DFT results

Calculations on a Mo atom occupying a Cu lattice site in cuprite Cu₂O with G0W0 from r²SCAN + r²SCAN relaxation energies (remark: spin-orbit coupling matters here, and is left out; less sure for a partly filled d or f shell; a doubtful quasiparticle; not converged with the cell's size; not checked against measurements) yield a (−1/0) level relative to the valence band maximum of 1.46 eV.
Calculations on a Se atom occupying an O lattice site in monoclinic HfO₂ (P2₁/c) (global-minimum configuration found for each charge state) with DFT-r2SCAN (remark: one charge would lose its carrier to a band; not checked against measurements) yield a (−1/0) level relative to the valence band maximum of 4.66 eV, a linear pressure coefficient of ε(0/-1) − E_VBM of 20 meV/GPa and a pressure coefficient of the (0/-1) transition level relative to the conduction band, as depth below the CBM of -15 meV/GPa.
With r²SCAN+rVV10 with HSE06 band edges, we obtain for a La atom occupying a Mo lattice site in 3R-MoS₂ (remark: the carriers may be the host's own; less sure for a partly filled d or f shell; this method missed its lab check) a (−2/−1) level relative to the valence band maximum of 0.77 eV and a (−2/−1) level's depth below the conduction band minimum of 0.66 eV.
Calculations on a Ca atom occupying an Al lattice site in α-Al₂O₃ (R-3c) (net spin moment: 3 μB for charge +2, 2 μB for charge +1) with HISS (remark: the spin is unsure; this method missed its lab check) yield a (+1/+2) level relative to the valence band maximum of 0.69 eV and a (+1/+2) level's depth below the conduction band minimum of 8.76 eV.
With dielectric-dependent range-separated hybrid r²SCAN, we obtain for substitutional B on the In site in freestanding InSe monolayer (remark: such values missed their lab check) a (0/+1) level relative to the valence band maximum of 0.47 eV, a (0/+1) level's depth below the conduction band minimum of 2.71 eV and an ε(+1/0) vs. vacuum of -6.48 eV.
Calculations on a B interstitial in 4H-SiC (global-minimum configuration found for each charge state) with DFT-HSE06 (remark: not checked against measurements) yield a (+1/+2) level relative to the valence band maximum of 1.44 eV, a linear pressure coefficient of ε(+2/+1) − E_VBM of -1 meV/GPa and a pressure coefficient of the (+2/+1) transition level relative to the conduction band, as depth below the CBM of 3 meV/GPa.
Calculations on an extra Ga atom in fluorosilicate glass (SiOF) with 7% F (mean over cells' lowest sites) with PBEsol on r²SCAN geometries (remark: not checked against measurements; the glass is a bond-switching model; inside a band) yield a (+1/+3) level relative to the valence band maximum of -0.26 eV.
Calculations on a substitutional Sr atom in Si with G0W0 from r²SCAN + r²SCAN relaxation energies (remark: not converged with the cell's size; a charge may not be stable; not checked against measurements) yield a (+1/+2) level relative to the valence band maximum of 0.06 eV, a (0/+1) level relative to the valence band maximum of 0.62 eV and a (−1/0) level relative to the valence band maximum of 0.92 eV. In experiments on Si (Fd-3m), the defect level below the conduction band is 0.28 eV (for Sr, donor).